| crystal | space group | theory | remark | excess enthalpy over a mechanical mixture of R32 YGaAl2O6 and R32 InGaAl2O6 [meV/atom] |
|---|---|---|---|---|
| YInGa2Al4O12 | R3 | r2SCAN | doubtful: it includes the strain energy of another functional's geometry | -2.783 |